Computed values

r2SCAN+rVV10 run on a single Sb adatom on Si(100)-(2×1), with one H on each dimer atom finished: closest H separation at the diffusion saddle point (lowest-barrier hop) = 2.20 Å, zTS − z_top(clean) for the lowest-barrier hop = -0.04 Å, Bader charge at the saddle point of the lowest-barrier hop = 0.09 e, abs(μ_spin) on the adatom (Hirshfeld, easiest-hop saddle) = 0.79 μ_B
rev-vdW-DF2 run on a single Zr adatom on θ-TaN(0001), with a full layer of NH in the places of the next N (remark: it has partly or wholly broken a bond of the surface; an idealized termination) finished: d_min(adatom–H) at the lowest-energy adsorption site = 1.96 Å, adsorption height at the most stable site, measured from the clean surface's topmost atom = 0.26 Å, Bader charge in the ground-state adsorption site = 2.05 e, abs(ms) of the adatom from Hirshfeld partitioning, lowest-energy adsorption site = 0.00 μ_B
r2SCAN+rVV10 run on a single V adatom on 4H-SiC(0001), with one H on each top Si atom finished: closest H separation at the diffusion saddle point (lowest-barrier hop) = 1.92 Å, zTS − z_top(clean) for the lowest-barrier hop = 0.48 Å, Bader charge at the saddle point of the lowest-barrier hop = 0.60 e, abs(μ_spin) on the adatom (Hirshfeld, easiest-hop saddle) = 3.78 μ_B